O-covered Mo(110) (0.50 ML, threefold sites, 2×1), surface Mo atom (bonded to O and 10 Mo, and to S of the adsorbate; 1.1 Å below the adsorbate-free surface's top heavy atom) beside reacted HexSH (split into C6H13S (on Mo) and H (on Mo)), coverage 0.89 per nm² by r2SCAN ΔSCF on r2SCAN+rVV10 geometries (remark: its lab check passed, but had no case like this; other products may be lower) → Mo 3d5/2 XPS peak position on a Fermi-referenced binding-energy scale calibrated with one measured line 228.11 eV, XPS chemical shift of Mo 3d5/2 from the substrate component 0.22 eV, Mo 3d5/2 XPS shift due to initial-state effects, measured from the substrate's own peak 0.32 eV, screening component of the substrate-referenced molybdenum 3d5/2 binding-energy shift -0.10 eV